First-principles data

With r2SCAN+rVV10 on rescaled r2SCAN geometries, we obtain for interstitial F in nickel monosilicide (Pnma) (minimum-energy configuration, F uptake from F2 gas) (remark: not checked against measurements) a solution energy (without zero-point energy) of 0.53 eV and a solution energy (with zero-point energy from r2SCAN) of 0.56 eV.

With r2SCAN ΔSCF on r2SCAN+rVV10 geometries, we obtain for a Xe atom (bonded to Ti of the surface) of reacted XeF2 (split into Xe (on Ti) and 2 × F (on Ti)) on clean (001)-oriented C54 TiSi2 surface (at a coverage of 0.64/nm²) (remark: not checked against measurements; the thin slab distorts; the surface is metastable, as it has a lower form; other products may be lower) a core-level Xe 3d5/2 binding-energy shift (relative to Xe bonded to 2 F in gaseous XeF2, after adding the adsorbate-free surface's work function) of -4.77 eV, an initial-state part of the Xe 3d5/2 shift (relative to Xe bonded to 2 F in gaseous XeF2, after adding the adsorbate-free surface's work function) of -2.66 eV and a final-state (screening) part of the Xe 3d5/2 shift (relative to Xe bonded to 2 F in gaseous XeF2, after adding the adsorbate-free surface's work function) of -2.11 eV.